{"formula": "HfZr4N", "sg": "C2/c", "xc": "r2SCAN with the coupling to phonons", "Sommerfeld constant γ from r2SCAN [mJ/(mol K²)]": 11.26}
{"formula": "Nb5Al2C3", "sg": "R-3m", "xc": "DFT-PBEsol", "net magnetization [μB per atom]": 0.0}
{"formula": "Ba2GeAs2", "sg": "P21/c", "xc": "hybrid DFT (HSE06)", "minimum vertical separation between the two lowest conduction bands near the CBM (HSE06, up to 5 eV) [eV]": 0.16}
{"formula": "Th3Cd2C(110) surface", "sg": "P4132", "xc": "DFT (r2SCAN)", "electron work function [eV]": 3.3}
{"formula": "Ti2TaSb2", "sg": "P4/mbm", "xc": "r2SCAN, from the Fermi surface", "average plasma frequency [eV]": 3.18}
{"formula": "magnesium germanium nitride (MgGeN2)", "sg": "I-42d", "xc": "GIPAW in r2SCAN-L, on the structure from r2SCAN", "δ(²⁵Mg) [ppm]": 69.9}
{"formula": "μ-phase Ta6Ni7", "xc": "r2SCAN+rVV10", "compression modulus [GPa]": 235}
{"formula": "Zn2AlO2N", "sg": "Cmc21", "xc": "DFT (r2SCAN)", "calculated smallest direct gap [eV]": 2.11}